DFT results

r²SCAN gives barium pernitride (space group C2/c, monoclinic) a largest local moment of 0.22 μB, a μ_0M_s of 0.00 T, a magnitude of the spin polarisation P at the Fermi energy of 0.00 % and an E(lowest non-FM order) − E(FM) of -28 meV per magnetic atom.
r²SCAN gives Co3Ga2Sb2 (space group Immm, orthorhombic) (remark: the magnetic order is undecided) a largest local moment of 1.04 μB, a μ_0M_s of 0.19 T, a magnitude of the spin polarisation P at the Fermi energy of 12 % and an E(lowest non-FM order) − E(FM) of 2 meV per magnetic atom.
r²SCAN predicts that potassium hexachlorotantalate(IV) (space group I4/mmm, tetragonal) (remark: the magnetic order is undecided) has a largest local moment of 0.54 μB, a μ_0M_s of 0.05 T and an E(lowest non-FM order) − E(FM) of 1 meV per magnetic atom.
r²SCAN gives fresnoite-type Cs2O8V3 (remark: the magnetic order is undecided) a largest local moment of 0.62 μB, a μ_0M_s of 0.05 T and an E(lowest non-FM order) − E(FM) of 0.0 meV per magnetic atom.